Computed values

1. HoCoSi (space group #62): PBEsol B_0 125 GPa
2. LiHoS2 (space group #227): PBEsol, with HSE06's band energies acoustic phonon contribution to electron resistivity (to the nearest 5%) 5 %, electron momentum scattering time 17 fs, electron mobility μ_e along the most favorable axis, from full electron–phonon matrix elements 66 cm² V⁻¹ s⁻¹, magnitude of the Seebeck coefficient at an electron concentration of 10¹⁸ cm⁻³ in that model 400 μV K⁻¹, n-type density-of-states effective mass from HSE06 bands 0.70 m_e, product of the electron mobility and the 3/2 power of the relative DOS effective mass 39 cm² V⁻¹ s⁻¹